{"compound": "fluorite CoSi2(110) with a flat, clean surface", "system": "(1×1) slab", "method": "r²SCAN", "remark": "not checked against measurements; the bare face reconstructs in a wider cell", "fraction of electrons reflected into another band": 0.31}
{"compound": "Al-terminated CsCl-type RuAl(210) with a flat, clean surface", "system": "primitive surface cell", "method": "r²SCAN", "remark": "not checked against measurements", "fraction of electrons reflected into another band": 0.30}